DFT results

- unsupported 8-cation-layer Hf0.5Zr0.5O2 (112) slab cleaved from the tetragonal P42/nmc phase, orientation given in the axes of a 3.6 × 3.6 × 5.2 Å cell, Hf planes alternating with Zr planes, 3 HCl per surface, in-plane cell area 37 Å²: r2SCAN+rVV10 (remark: not checked against measurements; it may have no barrier to the lower form; only metastable) γ_surf (mean of both faces, relative to the crystal and free HCl at 0 K) -0.2 J/m2, energy measured from the monoclinic (P21/c) bulk and a reservoir of free HCl at 0 K 30.5 meV per cation, E_rel with respect to the lowest minimum located for this film 84 meV per cation
- unsupported 8-cation-layer HfO2 (100) slab cleaved from the tetragonal P42/nmc phase, indices for (a, b, c) = (3.6, 3.6, 5.2) Å, 3 HF(ads) per 37 Å² on each side: one-shot HSE06 on r2SCAN+rVV10 orbitals and geometries (remark: not checked against measurements; it may have no barrier to the lower form; only metastable) γ_surf (mean of both faces, relative to the crystal and free HF at 0 K) -0.7 J/m2, energy measured from the monoclinic (P21/c) bulk and a reservoir of free HF at 0 K -55.7 meV per cation
- free-standing ZrO2 slab (parent phase: non-polar orthorhombic Pbcn, orientation: (001), cation layers: 6), indices for (a, b, c) = (5.0, 5.6, 5.2) Å, 1 H2O(ads) per 28 Å² on each side: r2SCAN+rVV10 (remark: this method missed its lab check; the Pbcn crystal isn't quite a minimum; it may have no barrier to the lower form; only metastable) γ_surf (mean of both faces, relative to the crystal and free H2O at 0 K) 0.9 J/m2